formula & space group & case & method & electron mass by G0W0, in the lightest direction [mₑ] & electron mass by G0W0, in the heaviest direction [mₑ] & assured density-of-states mass of the electrons by G0W0 [mₑ] & complexity factor of the electrons by G0W0 & assured complexity factor of the electrons by G0W0 \\
\hline
beta-In2S3 & - & start: r²SCAN, carriers: electrons & G0W0 from r2SCAN & 0.18 & 0.20 & 0.18 & 0.9 & 0.9 \\
tetragonal BaTe2 & I4/mcm & start: r²SCAN, carriers: electrons & G0W0 from r2SCAN & 0.36 & 1.84 & 1.82 & 7.3 & 7.3 \\
tetragonal O4TiZn2 & P4_322 & start: r²SCAN, carriers: electrons & G0W0 from r2SCAN & 1.60 & 2.37 & 1.93 & 0.9 & 0.9 \\